First-principles data

Mg6Se5S [P-62m]
functional: PBEsol
atomic volume: 19.8 Å³ per atom